DFT results

According to HSE06 on r2SCAN geometries, a Zn atom (bonded to 4 O; to 3 O without the defect; 3.82 Å from the defect) at an O vacancy (charge 0; the missing O was bonded to 3 In; nearest metals In at 1.9 Å, In at 2.1 Å, In at 2.4 Å, Ga at 3.3 Å and Ga at 3.6 Å) in low-density a-InGaZnO₄ (ρ = 4.75 g/cm³) (remark: such values missed their lab check; a learned potential made the glass) has a QCC C_Q for Zn-67 of 37.5 MHz.